First-principles data

HSE06 run on PtS [P42/m], -2% biaxial strain in the (100) plane finished: lattice constant c = 6.461 Å, density = 11.30 g/cm³, mean distance to the nearest neighbour = 2.303 Å, shortest distance from Pt to its first shell of neighbours = 2.290 Å, longest distance from Pt to its first shell of neighbours = 2.340 Å, strain normal to the (100) plane = 2.127 %; vs experimental value: unstrained PtS (cooperite, tetragonal, P42/mmc): density 10.04 g/cm³
PBEsol run on rhodium manganese nickel selenide RhMnNi2Se8 [C2/m, monoclinic], under 2 GPa pressure (remark: not the ground state) finished: density of states within about 0.4 eV of the Fermi level = 0.448 states/eV per atom, spin polarisation near the Fermi level = -4.40 %, largest spin moment on one atom = 3.235 μB